Simulation summary

When ordered Hf<sub>0.25</sub>Zr<sub>0.5</sub>Ti<sub>0.25</sub>N (space group Cm, #8) is calculated with PW91 (remark: doubtful: it includes the strain energy of another functional's geometry), the formation energy is -1.94 eV atom⁻¹.
When orthorhombic lanthanum scandium oxide (uniaxial strain ∥ [100]: +1.5%) is calculated with r²SCAN, the energy difference ΔE with respect to the unstrained lattice is 1.785 meV per atom and the uniaxial stress σ (positive in tension) is 2.861 GPa.